{"formula": "Hg7S6Se", "sg": "Imm2, no. 44", "xc": "HSE", "calculated E_gap [eV]": 0.2}
{"formula": "MoS3", "case": "sheet", "xc": "HSE06@PBE", "ionization potential (IP) [eV]": 6.4}